Q: What does mBEEF give for rhombohedral Ti3TaC2N2 (space group R-3m, no. 166)?
A: The N(E) within ~0.4 eV of E_F is 0.361 states/eV per atom.

Task: estimate the r2SCAN result for a neutral missing platinum atom (site 3 of 4) in monoclinic ZrTi3Pt4Si4 (space group Pm, no. 6) (24-atom cell).
Answer: N(E) within ~0.4 eV of E_F 0.435 states/eV per atom

Q: What does SOGGA give for a selenium substitutional on oxygen in A-site-ordered perovskite CaMn3V4O12 (1 in 24)?
A: The N(E) within ~0.4 eV of E_F is 0.485 states/eV per atom, the spin polarisation near the Fermi level is 56.32 %, the total spin magnetic moment of the cell is 37.86 μB and the largest local magnetic moment (spin contribution) is 4.239 μB.

Q: What does PBEsol give for hexagonal MnPdCo6 (space group P-6m2, no. 187)?
A: The N(E) within ~0.4 eV of E_F is 1.362 states/eV per atom, the spin polarisation near the Fermi level is -21.93 % and the largest local magnetic moment (spin contribution) is 2.444 μB.

Task: estimate the r²SCAN+SOC result for a neutral missing barium atom in tetragonal BaAuZn2Ge (space group I4mm, no. 107) (25-atom cell).
Answer: N(E) within ~0.4 eV of E_F 0.357 states/eV per atom

Q: What does optB88-vdW give for W substituting for V in AlB2-type VB2 (space group P6/mmm) (25% W)?
A: The N(E) within ~0.4 eV of E_F is 0.433 states/eV per atom.

Task: estimate the r2SCAN result for neutral antisite calcium on the barium sublattice in rhombohedral Ba2Sr2Ca3 (space group R-3m, no. 166) (28-atom cell).
Answer: N(E) within ~0.4 eV of E_F 1.406 states/eV per atom

Task: estimate the PBEsol result for a neutral hydrogen interstitial defect in hexagonal Mg14NbCu (space group P-6m2, no. 187) (48-atom cell).
Answer: N(E) within ~0.4 eV of E_F 0.464 states/eV per atom

Task: estimate the OFR2 result for a phosphorus substitutional on sulfur in orthorhombic MoCS (space group Cmc2_1, no. 36) (1 in 12).
Answer: N(E) within ~0.4 eV of E_F 0.255 states/eV per atom

Q: What does mBEEF give for a neutral Nb-on-W antisite in Nb2WSi6 (space group C222) (36-atom cell)?
A: The N(E) within ~0.4 eV of E_F is 0.299 states/eV per atom.

Task: estimate the r2SCAN result for Ag substituting for Mg in Mg4Bi3 (space group I-43d) (6.25% Ag).
Answer: N(E) within ~0.4 eV of E_F 0.247 states/eV per atom

Q: What does HSE12s give for cubic ScZrCoZn (space group F-43m, no. 216)?
A: The N(E) within ~0.4 eV of E_F is 0.441 states/eV per atom, the VRH shear modulus G is 38.82 GPa, the polycrystalline Young's modulus (Hill) is 104.1 GPa, the C11 is 127.3 GPa, the C12 is 99.18 GPa and the C44 is 74.32 GPa.

Q: What does HSE06 give for a neutral missing aluminum atom (site 2 of 2) in tetragonal RuPt2CuAl2 (space group P-4m2, no. 115) (24-atom cell)?
A: The N(E) within ~0.4 eV of E_F is 0.511 states/eV per atom.

Task: estimate the rMS-RPBEl result for V (space group Im-3m).
Answer: N(E) within ~0.4 eV of E_F 1.627 states/eV per atom

Q: What does PBEsol give for an aluminum substitutional on tin (next to 11 Ag and 1 Sn) in monoclinic Ag8Sn3 (space group C2/m, no. 12) (1 in 9)?
A: The N(E) within ~0.4 eV of E_F is 0.296 states/eV per atom.

Task: estimate the SCAN+rVV10 result for a neutral B interstitial in SrPdSb (space group P63/mmc) (24-atom cell) (remark: doubtful).
Answer: N(E) within ~0.4 eV of E_F 0.313 states/eV per atom